Simulation summary

Calculations on Hf2MoN3 (P-3m1) with PBE yield a formation energy per atom of -1.19 eV/atom. With PBE, we obtain for layered perovskite Sr$_2$MoO$_4$ (I4/mmm) (under an applied pressure of 4 GPa) a V/N of 14.1 Å³ per atom. With rev-vdW-DF2, we obtain for SnCdSe$_2$ (P4mm) a lattice parameter a of 5.250 Å, a cell parameter along the c axis of 3.935 Å, a crystallographic density D$_x$ of 5.956 g cm⁻³ and a mean distance to the closest neighbouring atom of 2.771 Å. With PBE, we obtain for Ti$_2$WRu$_3$ (Cmmm) (-1.5% axial strain in the [100] direction) a lattice parameter a of 4.339 Å, a b-axis lattice constant of 13.27 Å, a cell parameter along the c axis of 3.068 Å, a crystallographic density D$_x$ of 10.95 g cm⁻³, a mean distance to the closest neighbouring atom of 2.657 Å and a smallest first-neighbour distance of titanium of 2.658 Å.